Calculated properties

We ran HSE06 on r2SCAN+rVV10 geometries on wurtzite ZnS alloyed with Cd at 33.3% of the cation sites (stress-free, one quasi-random Zn32Cd16S48 cell, lowest unconstrained path found for polarization reversal in 48 formula units) and found that its calculated band gap (at the transition state) is 2.9 eV. We ran HSE on the P21/c monoclinic phase of Hf0.75Zr0.25O2 with Si dopants occupying 6.25% of cation sites (stress-free, one quasi-random Hf23Zr7Si2O64 cell) (remark: not checked against measurements) and found that its calculated band gap (counting any defect levels) is 5.7 eV. We ran DFT-LDA on a bilayer of GaSe-type Ga2SeTe (Se-Ga-Ga-Te from the bottom) on SnSe2 in AbC AbbA stacking (sites lettered from the bottom, anions in capitals, strained to a common lattice) (remark: not checked against measurements; rough, as the gap is nearly or fully closed) and found that its calculated band gap is 0.0 eV. We ran HSE06 on r2SCAN+rVV10 geometries on wurtzite AlN with Si on 8.33% of the cation sites and C on 8.33% of the anion sites (stress-free, one quasi-random Al44Si4C4N44 cell, lowest unconstrained path found for polarization reversal in 48 formula units) and found that its calculated band gap (at the transition state) is 4.6 eV. When polar orthorhombic (Pca21) ZrO2 with Ce on 6.25% of the cation sites ((001) film at +3% biaxial strain, one quasi-random Zr30Ce2O64 cell, uniform polarization reversal with the polar and spacer layers swapping roles) is calculated with HSE06 on r2SCAN+rVV10 geometries, the calculated band gap (at the transition state) is 3.9 eV. When wurtzite Al0.75Sc0.25N with Ti on 8.33% of the cation sites and C on 8.33% of the anion sites (stress-free, one quasi-random Al32Sc12Ti4C4N44 cell, lowest unconstrained path found for polarization reversal in 48 formula units) is calculated with HSE06 on r2SCAN+rVV10 geometries, the calculated band gap (at the transition state) is 3.3 eV. We ran HSE06 on r2SCAN+rVV10 geometries on HfO2 (polar orthorhombic Pca2₁) doped with Cr on 12.5% of the cation sublattice and charge-balanced by vacancies on 3.12% of O sites (stress-free, one quasi-random Hf28Cr4O62 cell) (remark: not checked against measurements) and found that its calculated band gap (counting any defect levels) is 4.0 eV. We ran HSE06 on r2SCAN+rVV10 geometries on wurtzite GaN co-doped with Mg (16.7% of cation sites) and Hf (16.7% of cation sites) ((0001) film at -2% biaxial strain, one quasi-random Ga32Mg8Hf8N48 cell, uniform polarization reversal through the layered hexagonal structure) and found that its calculated band gap (at the transition state) is 2.7 eV. When tetragonal (P42/nmc) HfO2 with S on 6.25% of the anion sites (stress-free, Hf32O60S4 cell) is calculated with HSE (remark: not checked against measurements; the tetragonal cell is distorted, and is tetragonal only on average), the calculated band gap (counting any defect levels) is 4.5 eV. We ran HSE06 on r2SCAN+rVV10 geometries on (La, H)-codoped HfO2 in the antipolar Pbca structure (6.25% cation and 3.12% anion substitution, respectively) (stress-free, one quasi-random Hf30La2O62H2 cell) (remark: not checked against measurements) and found that its calculated band gap (counting any defect levels) is 5.7 eV. We ran HSE06 on r2SCAN+rVV10 geometries on HfO2 (polar orthorhombic Pca2₁) doped with La on 6.25% of the cation sublattice and charge-balanced by vacancies on 1.56% of O sites ((001) film at 0% biaxial strain, one quasi-random Hf30La2O63 cell, uniform polarization reversal through the tetragonal structure) (remark: the tetragonal structure is distorted) and found that its calculated band gap (at the transition state) is 5.2 eV. When Hf0.5Zr0.5O2 (polar orthorhombic, No. 29) doped with Al and Ta on 6.25% and 6.25% of the cation sites respectively (clamped to the polar phase's (001) plane at 0% biaxial strain, in its own lowest orientation, one quasi-random Hf14Zr14Al2Ta2O64 cell) is calculated with r²SCAN (remark: not checked against measurements), the calculated band gap (counting any defect levels) is 4.2 eV. When HfO2 (polar orthorhombic Pca2₁) doped with La on 12.5% of the cation sublattice and charge-balanced by vacancies on 3.12% of O sites (clamped to the polar phase's (001) plane at +2% biaxial strain, in its own lowest orientation, one quasi-random Hf28La4O62 cell) is calculated with HSE06 on r2SCAN+rVV10 geometries (remark: not checked against measurements), the calculated band gap (counting any defect levels) is 5.5 eV. When scandium and tungsten co-doped HfO2, antipolar orthorhombic phase (Pbca), at 6.25% and 3.12% of cation sites, respectively (stress-free, one quasi-random Hf29Sc2WO64 cell) is calculated with GGA-PBEsol (remark: not checked against measurements), the calculated band gap (counting any defect levels) is 2.5 eV. When cubic rocksalt (B1) AlN with beryllium and zirconium substituting 25% and 25% of the cations, respectively (stress-free, one quasi-random Al24Be12Zr12N48 cell) is calculated with HSE06 on r2SCAN+rVV10 geometries (remark: this method missed its lab check), the calculated band gap (counting any defect levels) is 2.8 eV. When the perovskite modification of NaTaO3 ((111) film at -2% biaxial strain, space group P21/c) is calculated with HSE06 on r2SCAN+rVV10 geometries (remark: not checked against measurements), the calculated band gap is 4.4 eV. When zinc blende AlN doped with 4.17% Nd on the cation sites (stress-free, one quasi-random Al46Nd2N48 cell) is calculated with HSE06 on r2SCAN+rVV10 geometries (remark: this method missed its lab check; 4f levels left out), the calculated band gap (counting any defect levels) is 4.2 eV. We ran HSE06 on r2SCAN+rVV10 geometries on polar orthorhombic (Pca21) HfO2 with Y on 12.5% of the cation sites and compensating vacancies on 3.12% of the O sites, with the dopants filling adjacent cation planes in turn, normal to the polar phase's b axis (stress-free, Hf28Y4O62 cell) (remark: not checked against measurements) and found that its calculated band gap (counting any defect levels) is 5.4 eV. We ran HSE06 on r2SCAN+rVV10 geometries on wurtzite GaN co-doped with Zn (25% of cation sites) and Ge (25% of cation sites) (stress-free, one quasi-random Ga24Zn12Ge12N48 cell, lowest unconstrained path found for polarization reversal in 48 formula units) and found that its calculated band gap (at the transition state) is 2.0 eV. We ran HSE06 on r2SCAN+rVV10 geometries on the P21/c monoclinic phase of ZrO2 with Al dopants on 6.25% of cation sites and V co-dopants on 6.25% (stress-free, one quasi-random Zr28Al2V2O64 cell) (remark: not checked against measurements) and found that its calculated band gap (counting any defect levels) is 3.5 eV. We ran DD-PBE0 on r2SCAN+rVV10 geometries on perovskite SrTiO3 with 4 Ba for Sr in 8 formula units (one quasi-random cell, (110) film clamped to the lattice of SrRuO3, space group Ama2) (remark: not checked against measurements; functionals give different space groups; for one orientation of the dopants) and found that its calculated band gap is 3.4 eV. We ran HSE06 on r2SCAN+rVV10 geometries on Zn-Si co-doped h-BN-like AlN (16.7% Zn, 16.7% Si of cation sites), constrained to be planar (clamped to the wurtzite phase's (0001) plane at +3% biaxial strain, one quasi-random Al32Zn8Si8N48 cell) (remark: this method missed its lab check) and found that its calculated band gap (counting any defect levels) is 3.7 eV. When ZrO2 (polar orthorhombic, No. 29) doped with Mg and Mo on 6.25% and 6.25% of the cation sites respectively (stress-free, one quasi-random Zr28Mg2Mo2O64 cell, uniform polarization reversal with the polar and spacer layers swapping roles) is calculated with HSE06 on r2SCAN+rVV10 geometries (remark: the band's highest image may be no saddle; another path to the same state is lower), the calculated band gap (at the transition state) is 3.6 eV. We ran HSE06 on r2SCAN+rVV10 geometries on monoclinic HfO2, space group P21/c, doped with barium (6.25% of cation sites) and containing 3.12% compensating oxygen vacancies (clamped to the polar phase's (111) plane at 0% biaxial strain, in its own lowest orientation, one quasi-random Hf30Ba2O62 cell) (remark: not checked against measurements; the monoclinic phase is strongly distorted) and found that its calculated band gap (counting any defect levels) is 5.3 eV.